First-principles data

Task: estimate the r2SCAN+rVV10 result for OsTlKCl$_{6}$ in C2.
Answer: electron mass (along c) 3.2 m_e and electron mass (along b) 30 m_e